Calculated properties

When an AbA BcB-stacked parallel heterobilayer of WS2 atop MoS2 (sites lettered from the bottom, anions in capitals, strained to a common lattice, doped by two symmetric gates, carriers at 300 K, atoms held fixed, steps are vacuum above minus below, each extrapolated to the plane midway between the outermost atoms) is calculated with DFT-LDA (remark: the same calculation in r2SCAN+rVV10 missed its lab check), the step in electrostatic potential with 3×10¹³ excess electrons per cm² is 78.3 mV.